Calculated properties

- Mg$_{5}$Ag$_{4}$Sn [#123]: DFT (r2SCAN) nearest neighbours (Mg–Ag) 2.86 Å, nearest neighbours (Mg–Sn) 3.16 Å
- La$_{2}$MgCu$_{4}$Si$_{3}$ [#115]: DFT (r2SCAN) nearest neighbours (Cu–Si) 2.38 Å, nearest neighbours (Mg–Cu) 2.53 Å, nearest neighbours (La–Si) 3.16 Å
- LiAsTeO6 [P-31c]: DFT (r2SCAN) nearest neighbours (As–O) 1.84 Å, nearest neighbours (Te–O) 1.93 Å, nearest neighbours (Li–O) 2.25 Å
- SrPtSnSi$_{2}$ [#107]: DFT (r2SCAN) nearest neighbours (Pt–Si) 2.44 Å, nearest neighbours (Pt–Sn) 2.69 Å, nearest neighbours (Sr–Sn) 3.36 Å
- Zr$_{2}$Cr$_{4}$Ni$_{3}$C$_{3}$ [#15]: DFT (r2SCAN) nearest neighbours (Cr–C) 1.96 Å, nearest neighbours (Zr–C) 2.28 Å, nearest neighbours (Cr–Ni) 2.54 Å
- BaPt$_{2}$Ga$_{2}$ [#14]: DFT (r2SCAN) nearest neighbours (Pt–Ga) 2.44 Å, nearest neighbours (Ba–Pt) 3.28 Å
- Ti$_{2}$AuAl [#123]: DFT (r2SCAN) nearest neighbours (Au–Al) 2.78 Å, nearest neighbours (Ti–Ti) 2.78 Å
- Am$_{3}$SbTe$_{2}$ [#71]: r2SCAN+rVV10 nearest neighbours (Am–Sb) 3.16 Å, nearest neighbours (Am–Te) 3.19 Å